Simulation summary

A nitrogen dopant on an oxygen site (N_O) in cubic Ag2O (Pn-3m) (1-in-8 replacement) was studied in PW91, where its calculated gap between filled and empty levels equals 0.000 eV. Within HSE06, ordered Cd0.75Hg0.25Se0.5S0.5 (Pm) is found to have a calculated band gap of 1.0 eV. VCr3B3C (Amm2) was studied in PET-OMat-S (machine-learned potential), where its bulk modulus equals 297 GPa. SnPbSSe (P3m1) was studied in PBEsol, where its volume equals 27 Å³ per atom.